Calculated properties

Calculations on the hydroxylated (111) surface of bixbyite In2O3 with 3.4 bridging OH groups per nm², following adsorption of 2.3 HF per nm² (1.78 nm^2 surface supercell) with r2SCAN+rVV10 (remark: a rebuilt layer, which a real surface needn't reach; from a provisional projection) yield an average ICOHP of the F-In bonds for added F coordinated to 1 In of -4.50 eV and a mean fluorine–indium bond order (ICOBI) for added fluorine bound to 1 In of 0.44.